First-principles data

OsYbB₂ (#62) was studied in r2SCAN meta-GGA, where its Fermi-level DOS projected onto Yb 5d orbitals (per eV per Yb atom) equals 0.098, its Fermi-level DOS projected onto Yb 4f orbitals (per eV per Yb atom) equals 0.48, its Fermi-level DOS projected onto Os 5d orbitals (per eV per Os atom) equals 0.18 and its Fermi-level DOS projected onto B 2p orbitals (per eV per B atom) equals 0.046.

C13H9Cl2N5O2S (P-1) was studied in r2SCAN+rVV10, where its enthalpy of formation equals -0.1 eV atom⁻¹.

Within r2SCAN+rVV10, Ba₆Ge₂Br₃Cl (#12) is found to have a computed E_g of 0.0 eV.

Within r2SCAN+U, SrCaVP₂O₈ (#2) is found to have a mean Sr Bader volume of 17.3 Å³, a mean Ca Bader volume of 11.7 Å³, a mean V Bader volume of 10.7 Å³, a mean P Bader volume of 2.8 Å³ and a mean O Bader volume of 15.0 Å³.

Within HSE06 hybrid DFT, CoNiAsO₆ (#163) is found to have a computed E_g of 0.0 eV.

Within r2SCAN meta-GGA, ZnAuSc (#187) is found to have a wavelength of the dip in R(λ) of 560 nm and a reflectivity at the dip of 48 %.

CuRh₅Sc₂Si₂ (#127) was studied in r2SCAN meta-GGA, where its Si 3p PDOS per atom integrated over occupied states equals 2.8 and its barycentre of the filled part of the Si 3p band referenced to the Fermi energy equals -4.52 eV.

Within r2SCAN meta-GGA, In₆MgSc (#123) is found to have a V/N of 23 Å^3/atom.

C₅H₇BClNO₂ (#7) was studied in r2SCAN+rVV10, where its magnitude of the N quadrupole coupling constant equals 0.809 MHz, its highest-frequency N NQR line equals 0.663 MHz, its chlorine electric field gradient (V_zz) equals 1.57 ×10²¹ V/m², its chlorine electric field gradient (EFG) asymmetry parameter equals 0.71, its magnitude of the Cl quadrupole coupling constant equals 3.10 MHz and its highest-frequency Cl NQR line equals 1.67 MHz.

Within r2SCAN+U shifted to the HSE06 gap, VMnLa₂O₆ (#14) is found to have a n_∞ of 2.40, an ion-clamped dielectric constant of 5.76, a n(589 nm) of 3.02, a double refraction at long wavelengths of 0.108, an optical anisotropy Δn (589 nm) of 0.379 and a direct-transition absorption onset at α = 1 × 10⁴ cm⁻¹ of 1.77 eV.

Within r2SCAN+rVV10, Rb2HgPdBr6 (I4/mmm) is found to have a V/N of 32 Å^3/atom.

Within r2SCAN+rVV10, C₁₁H₁₃NO (#4) is found to have a second-order elastic constant C11 of 17.8 GPa, a second-order elastic constant C12 of 11.5 GPa, a second-order elastic constant C13 of 7.4 GPa, a second-order elastic constant C22 of 11.4 GPa, a second-order elastic constant C23 of 4.5 GPa and a second-order elastic constant C33 of 35.1 GPa.